When La on Hf's site next to a vacancy of O in HfZrO4 (space group Pc) (polar orthorhombic phase, Hf and Zr in alternate (001) planes, charge +2, spin 1/2, on the O site with 2 Hf and 1 Zr at a mean 2.11 Å, about C1 symmetry, nucleus: Zr with 7 O at 2.05 to 2.23 Å, 3.16 Å from the atom with the most spin) is calculated with r²SCAN on HSE06 geometries (remark: the defect's images may have set the spin's place), the ⁹¹Zr nuclear quadrupole coupling constant (NQCC) is 16.0 MHz and the site spin magnetisation (Voronoi-cell integration) is -0.005 electrons. When the Mg–Ti complex (Mg_Zr–Ti_Zr) in monoclinic ZrO2 (space group P2_1/c) (charge -1, spin 1/2, about C1 symmetry, nucleus: Zr with 7 O at 2.03 to 2.26 Å, 2.21 Å from the atom with the most spin) is calculated with PBEsol on HSE06 geometries (remark: this charge is never the stable one), the ⁹¹Zr nuclear quadrupole coupling constant (NQCC) is 15.4 MHz and the site spin magnetisation (Voronoi-cell integration) is -0.012 electrons.